At the GGA-PBEsol level, MgZrSb (P4/nmm) shows a DOS near E$_F$ (about ±0.2 eV) of 0.283 states/eV per atom, an isotropic shear modulus μ (Hill approximation) of 40.17 GPa, a Hill Young's modulus E$_H$ of 102.3 GPa, an elastic constant C$_{11}$ of 113.4 GPa, an elastic constant C$_{12}$ of 60.14 GPa and an elastic constant C$_{13}$ of 42.84 GPa.
At the vdW-DF-cx level, a N$_\text{O}$ center (site 1 of 2) in Ba2 O3 Sr1 (Fddd) (1-in-12 replacement) (remark: doubtful: it includes the strain energy of another functional's geometry) shows a ΔE$_{sub}$ of 5.16 eV.
At the PET-OMAD-S (machine-learned potential) level, C2 Hf5 P2 Zr1 (Amm2) shows a bulk modulus B of 168 GPa.
According to HSE, the (010) S3 Sb1 Y1 surface (P2$_1$/m) (6.1 Å slab) has a calculated energy gap of 1.87 eV.
At the r²SCAN level, Ag5 Cu1 Ti4 (Amm2) shows a mean separation ⟨d⟩ between silver and its 14 closest neighbors of 2.980 Å.
According to GGA-PBEsol, a (110) film of Ir4Zn5 (about 11 Å thick ({100} on the underlying cubic axes), with Li for the outermost Zn) has a vacuum work function of 4.51 eV.
At the optPBE-vdW level, a neutral Pd vacancy in Zr4CoPd (P4/mcc) (24-atom cell) shows a DOS near E$_F$ (about ±0.4 eV) of 1.220 states/eV per atom.
At the GGA-PBEsol level, C3 Hf2 V1 (P$\bar{3}$m1) (remark: without LO-TO splitting) shows a highest optical phonon frequency at Γ of 669 cm^-1.
At the DFT-LDA level, a (311)-oriented film of platinum dialuminide (thickness t ≈ 7 Å) shows a vacuum work function of 4.69 eV.
According to r2SCAN+D3(BJ)-ATM, the (100) Al1 In1 Zr2 surface (I$\bar{4}$m2) (4.1 Å slab) has a calculated energy gap of 0.00 eV.
At the r2SCAN+SOC level, an In$_\text{As}^{0}$ center in As1 C2 In1 Ta4 (P$\bar{6}$m2) (vs. pure elements, 32 atoms/cell) shows a formation energy E$_f$ of 2.08 eV.
At the HSE level, a V$_\text{Ga}^{0}$ center (11-fold site) in Ga4 Ir2 Sc1 (R$\bar{3}$m) (49-atom supercell) shows a DOS near E$_F$ (about ±0.4 eV) of 0.353 states/eV per atom.
According to GGA-PBEsol, Ag2AuIn (Fm-3m) (remark: doubtful) has a real refractive index (589 nm) of 1.472.
At the HSE level, As1 Cu3 S4 (P$\bar{4}$3m) shows a DOS near E$_F$ (about ±0.4 eV) of 0.124 states/eV per atom.
According to HSE06+D3, a free-standing 2D crystal of Mo1 Se1 Te1 (Pnnm) (2-layer-thick film) has a calculated direct gap E$_g$,dir of 1.637 eV.
At the GGA-PBEsol level, the (010) Ag1 La2 Ni1 Zn1 surface (P2$_1$/m) (9.0 Å slab) shows a DOS near E$_F$ (about ±0.2 eV) of 0.794 states/eV per atom.